{"formula": "MgSc4C2S(11-20) surface", "sg": "P-6m2", "case": "6.7 Å thin film", "xc": "DFT (r2SCAN)", "surface formation energy [J m⁻²]": 1.48}
{"formula": "Y4ScCu5", "sg": "P4/mmm", "case": "(110) surface, 9.6 Å film", "xc": "DFT (r2SCAN)", "surface formation energy [J m⁻²]": 1.19}
{"formula": "intermetallic RhPt(10-11) surface", "sg": "R-3m", "case": "9.4 Å thin film", "xc": "hybrid DFT (HSE06)", "remark": "doubtful: it includes the strain energy of another functional's geometry", "surface formation energy [J m⁻²]": 2.15}
{"formula": "Hf2S (hafnium sulfide)", "sg": "P-3m1", "case": "(11-20) surface plane, 10.3 Å thin film", "xc": "PET-OMat-S (machine-learned potential)", "surface formation energy [J m⁻²]": 1.66}
{"formula": "intermetallic Sr4Mg3Ag(110) surface", "sg": "P4/mmm", "case": "14.3 Å thin film", "xc": "DFT (LDA)", "remark": "doubtful: it includes the strain energy of another functional's geometry", "surface formation energy [J m⁻²]": 0.70}
{"formula": "NpCl4", "sg": "I41/amd", "case": "(110) surface, 8.7 Å film", "xc": "SevenNet-0 (machine-learned potential)", "surface formation energy [J m⁻²]": 0.06}
{"formula": "Rb2PdSe2 (rubidium palladium selenide)", "sg": "Immm", "case": "(100) surface plane, 5.7 Å thin film", "xc": "DFT-PBEsol", "surface formation energy [J m⁻²]": 0.66}
{"formula": "intermetallic La2Cu2Ga(100) surface", "sg": "Immm", "case": "6.4 Å thin film", "xc": "DFT-PBEsol", "surface formation energy [J m⁻²]": 1.10}
{"formula": "Y3RhNi", "sg": "P21/m", "case": "(010) surface, 11.8 Å film", "xc": "hybrid DFT (HSE06)", "remark": "doubtful: it includes the strain energy of another functional's geometry", "surface formation energy [J m⁻²]": 1.15}
{"formula": "RuCuGa2", "sg": "P4/mmm", "case": "(110) surface, 4.4 Å film", "xc": "LDA (VWN)", "remark": "doubtful: it includes the strain energy of another functional's geometry", "surface formation energy [J m⁻²]": 1.58}
{"formula": "TiV2C2 (titanium vanadium carbide)", "sg": "R-3m", "case": "(11-20) surface plane, 8.8 Å thin film", "xc": "HSE03", "remark": "doubtful: it includes the strain energy of another functional's geometry", "surface formation energy [J m⁻²]": 3.56}
{"formula": "intermetallic Mg5Zn(11-20) surface", "sg": "P-6m2", "case": "4.7 Å thin film", "xc": "r2SCAN+D3(BJ)", "remark": "doubtful: it includes the strain energy of another functional's geometry", "surface formation energy [J m⁻²]": 0.98}
{"formula": "TiVMo2N4 (titanium vanadium molybdenum nitride)", "sg": "P-6m2", "case": "(11-20) surface plane, 4.2 Å thin film", "xc": "DFT-PBEsol", "surface formation energy [J m⁻²]": 2.96}
{"formula": "intermetallic ScPtAl(001) surface", "sg": "Pnma", "case": "3.8 Å thin film", "xc": "DFT (r2SCAN)", "surface formation energy [J m⁻²]": 1.57}
{"formula": "Cu2GeO3", "sg": "Cc", "case": "(010) surface, 5.3 Å film", "xc": "r2SCAN+D3(BJ)", "surface formation energy [J m⁻²]": 0.98}
{"formula": "intermetallic BaAu2GaAl(100) surface", "sg": "P4/nmm", "case": "9.2 Å thin film", "xc": "OFR2", "remark": "doubtful: it includes the strain energy of another functional's geometry", "surface formation energy [J m⁻²]": 0.81}
{"formula": "double perovskite La2ZnIrO6(010) surface", "case": "8.6 Å thin film", "xc": "DFT (r2SCAN)", "surface formation energy [J m⁻²]": 1.38}
{"formula": "Hf2NbCN2(110) surface", "sg": "I4mm", "case": "11.2 Å thin film", "xc": "rMS-RPBEl", "remark": "doubtful: it includes the strain energy of another functional's geometry", "surface formation energy [J m⁻²]": 1.38}
{"formula": "Ru3Pt2Ag", "sg": "Cm", "case": "(010) surface, 5.4 Å film", "xc": "DFT (r2SCAN)", "surface formation energy [J m⁻²]": 2.19}
{"formula": "BaNiO2 (barium nickel oxide)", "sg": "Cmcm", "case": "(100) surface plane, 8.4 Å thin film", "xc": "rigid-ion Morse (force field)", "surface formation energy [J m⁻²]": 1.60}
{"formula": "tetragonal MoB(100) surface", "case": "7.8 Å thin film", "xc": "r2SCAN+SOC", "remark": "doubtful: it includes the strain energy of another functional's geometry", "surface formation energy [J m⁻²]": 3.81}
{"formula": "orthorhombic YFeO3(100) surface", "case": "5.5 Å thin film", "xc": "vdW-DF", "remark": "doubtful: it includes the strain energy of another functional's geometry", "surface formation energy [J m⁻²]": 1.09}
{"formula": "Nb5Se4", "sg": "I4/m", "case": "(110) surface, 13.9 Å film", "xc": "DFT (r2SCAN)", "surface formation energy [J m⁻²]": 0.60}
{"formula": "Sr2HfSnO6 (strontium hafnium tin oxide)", "sg": "I4/m", "case": "(100) surface plane, 11.4 Å thin film", "xc": "DFT-PBEsol", "surface formation energy [J m⁻²]": 1.29}
{"formula": "intermetallic TaNb2Co9(0001) surface", "sg": "R-3m", "case": "18.5 Å thin film", "xc": "SOGGA", "remark": "doubtful: it includes the strain energy of another functional's geometry", "surface formation energy [J m⁻²]": 3.06}
{"formula": "Y2Pd6Sb3 (yttrium palladium antimonide)", "sg": "P-62m", "case": "(10-10) surface plane, 6.6 Å thin film", "xc": "hybrid DFT (HSE06)", "remark": "doubtful: it includes the strain energy of another functional's geometry", "surface formation energy [J m⁻²]": 1.05}
{"formula": "Cd4S3Se(010) surface", "sg": "C2/m", "case": "9.6 Å thin film", "xc": "SevenNet-0 (machine-learned potential)", "surface formation energy [J m⁻²]": 0.49}
{"formula": "C1b MnRhSb(110) surface", "case": "4.2 Å thin film", "xc": "WC", "remark": "doubtful: it includes the strain energy of another functional's geometry", "surface formation energy [J m⁻²]": 1.38}
{"formula": "Pd2Au6Al", "sg": "C2/m", "case": "(100) surface, 21.1 Å film", "xc": "DFT-PBEsol", "surface formation energy [J m⁻²]": 1.17}
{"formula": "Sc2PAs", "sg": "R-3m", "case": "(11-20) surface, 5.6 Å film", "xc": "hybrid DFT (HSE06)", "remark": "doubtful: it includes the strain energy of another functional's geometry", "surface formation energy [J m⁻²]": 1.69}
{"formula": "Ti3B4 (titanium boride)", "sg": "Immm", "case": "(100) surface plane, 6.0 Å thin film", "xc": "DFT (r2SCAN)", "surface formation energy [J m⁻²]": 3.61}
{"formula": "intermetallic CrPd3Cu3(0001) surface", "sg": "P63/m", "case": "4.4 Å thin film", "xc": "DFT-PBEsol", "remark": "not the ground state", "surface formation energy [J m⁻²]": 1.61}